First-principles data

am-InGaZnO$_4$, Ga atom (bonded to 6 O at 1.92 to 2.09 Å), pristine, quenched model 4 by r2SCAN (remark: such values missed their lab check; a learned potential made the glass) => nuclear quadrupole coupling constant C_Q of ⁷¹Ga 13.6 MHz, asymmetry parameter η of the electric field gradient tensor 0.40